At the WC level, the (010) surface of TiTaW2 in Imm2 (4.5 Å film) shows a work function of 4.57 eV. At the LDA level, a two-dimensional crystal of WMo2O8 in P-3m1, No. 164 (2 layers) shows a work function of 6.10 eV. According to PBEsol, NbPtGe (010) in Pnma, No. 62 (5.9 Å film) has a work function of 4.62 eV. At the PBEsol level, full-Heusler TiRu2Si (110) (6.3 Å film) shows a work function of 4.50 eV. At the rev-vdW-DF2 level, TiRhSi (100) in Pnma, No. 62 (9.3 Å film) shows a work function of 3.61 eV. According to PBEsol, BaZnAl2 (11-20) in R-3m, No. 166 (6.5 Å film) has a work function of 3.27 eV. At the r2SCAN+SOC level, Nb5Ru3 (110) in P4/mmm, No. 123 (11.2 Å film) shows a work function of 4.27 eV. At the rev-vdW-DF2 level, SrZn2Ge2 (100) in P4/nmm, No. 129 (8.7 Å film) shows a work function of 3.96 eV. According to rMS-RPBEl, AgCu (11-20) in R-3m, No. 166 (6.9 Å film) has a work function of 4.00 eV. According to PBEsol, the (010) surface of CaMg2Rh in Pnma (11.7 Å film) has a work function of 3.32 eV. According to r2SCAN+D3(BJ), a sheet of TaPt2S2Se4 in Cm (1 layer) (remark: doubtful) has a work function of 4.81 eV. According to r2SCAN+D3(BJ), CaAg2Ga (10-10) in R-3m, No. 166 (5.2 Å film) has a work function of 3.28 eV. According to r2SCAN, MnPtCu2 (100) in I4/mmm, No. 139 (3.7 Å film) has a work function of 4.24 eV. At the HSE06 level, Co3Al (110) in Fm-3m, No. 225 (7.9 Å film) (remark: doubtful) shows a work function of 4.49 eV. According to mBEEF, Pt2Sn3 (10-11) in R-3c, No. 167 (11.1 Å film) has a work function of 4.55 eV. At the rev-vdW-DF2 level, the (11-20) surface of ZrNbCGe in P-3m1 (8.1 Å film) shows a work function of 3.82 eV.